Calculated properties

| formula | system | functional | remark | log10 of the uptake selectivity for Cu(111) over ZrO2 (ratio of rates) at 150 °C | log10 of the uptake selectivity for Cu(111) over ZrO2 (ratio of rates) at 250 °C | log10 of the uptake selectivity for Cu(111) over ZrO2 (ratio of rates) at 350 °C |
|---|---|---|---|---|---|---|
| clean Cu(111) vs. hydroxylated m-ZrO2(-111) with 4.5 bridging OH/nm² | initial uptake of tetrakis(ethylmethylamido)hafnium with no inhibitor, precursor pressure of 10 Pa | transition-state theory on optB88-vdW//r²SCAN+rVV10 (no better than guessing on published processes) | r2SCAN+rVV10 missed its lab check on sticking probabilities; first steps on ideal surfaces, not a film's selectivity; this approach missed its lab check on selectivity; uptake on Cu(111) may be too high; uptake on ZrO2 may be too high | 0.0 | 0.0 | -0.3 |